Simulation summary

Task: estimate the r2SCAN meta-GGA result for LaCdSbO (P4/nmm) (temp. 300 K).
Answer: phonon thermal conductivity along the a axis 2.8 W/mK, phonon thermal conductivity along b 2.8 W/mK and κL along c 1.7 W/mK

Q: What does r2SCAN+U give for aluminum vanadium molybdenum oxide (AlVMoO₆) (P4₂nm) (remark: without LO-TO splitting)?
A: The highest-frequency Γ mode without LO–TO splitting is 837 cm⁻¹.

Q: What does r2SCAN meta-GGA give for CaBe2Ge2-type LaNi₂As₂?
A: The average on-site IFC (La) is 108 N/m, the average on-site IFC (Ni) is 92 N/m and the average on-site IFC (As) is 143 N/m.

Q: What does r2SCAN + SOC give for magnesium copper zinc phosphide (Mg₃Cu₂Zn₂P₄) (P3̄m1) (remark: The undoped crystal's own electrons and holes change the coefficient by 10 μV/K or more up to 10²⁰ per cm³ at 300 K, up to 10²⁰ at 600 K and up to 10²⁰ at 900 K, and the second set's often at heavier doping and lower temperature too. Those values, of which some even have their sign reversed, hang on the overlap, and on giving electrons and holes the same relaxation time. r2SCAN can close a real gap. HSE06 gives these bands a gap of 0.13 eV)?
A: The Seebeck coefficient S (undoped, DOS scattering, 300 K) is 26 μV/K, the Seebeck coefficient S (undoped, DOS scattering, 600 K) is 35 μV/K and the Seebeck coefficient S (undoped, DOS scattering, 900 K) is 32 μV/K.